r2SCAN+U run on orthorhombic Lu2Ni2O7 (space group Imma) finished: shear modulus = 123 GPa, modulus of elasticity in tension = 310 GPa
r2SCAN run on orthorhombic Ti33Ge2Si13 (space group F222) finished: shear modulus = 91 GPa, modulus of elasticity in tension = 222 GPa
r2SCAN run on triclinic Ga5Al3GeO14 (space group P1) finished: shear modulus = 114 GPa, modulus of elasticity in tension = 295 GPa
r2SCAN run on tetragonal LuCo2B2 (space group I4/mmm) finished: shear modulus = 127 GPa, modulus of elasticity in tension = 299 GPa
r2SCAN run on tetragonal MgSc6Hf(AsO4)8 (space group I-42m) finished: shear modulus = 75 GPa, modulus of elasticity in tension = 195 GPa
r2SCAN+D4 run on Ga2SiS2 (space group P-3m1) finished: shear modulus = 25 GPa, modulus of elasticity in tension = 61 GPa
r2SCAN+rVV10 run on triclinic Cs2SnTe4 (space group P-1) finished: shear modulus = 5 GPa, modulus of elasticity in tension = 13 GPa
r2SCAN run on tetragonal HfPt2CdAs2 (space group I-42d) finished: shear modulus = 29 GPa, modulus of elasticity in tension = 81 GPa
r2SCAN+rVV10 run on olivine-type Ca2SiS4 finished: shear modulus = 21 GPa, modulus of elasticity in tension = 55 GPa
r2SCAN run on Na2PtCuSn2 (space group P3m1) finished: shear modulus = 26 GPa, modulus of elasticity in tension = 65 GPa
PBEsol run on tetragonal Zr4NiGe (space group I422) finished: shear modulus = 31 GPa, modulus of elasticity in tension = 87 GPa
r2SCAN run on monoclinic Al2O3 (space group Pm) finished: shear modulus = 93 GPa, modulus of elasticity in tension = 235 GPa; vs experiment: Al2O3 (α, R-3c): shear modulus 150 GPa (long fibre, about 10 um diameter), Young's modulus 380 GPa
r2SCAN run on orthorhombic Ba6Hf5TiO18 (space group Amm2) finished: shear modulus = 105 GPa, modulus of elasticity in tension = 259 GPa
r2SCAN run on rhombohedral CoCu7Al6 (space group R-3m) finished: shear modulus = 55 GPa, modulus of elasticity in tension = 146 GPa
r2SCAN+U run on cubic Ni16VSi7O32 (space group P-43m) finished: shear modulus = 103 GPa, modulus of elasticity in tension = 267 GPa
r2SCAN run on orthorhombic Y2PaRu (space group Pnma) finished: shear modulus = 32 GPa, modulus of elasticity in tension = 82 GPa